DFT results

LaLu3Cr4C2Si4 [#38] / r2SCAN meta-GGA / mean distance from Lu to its nearest neighbour 2.338 Å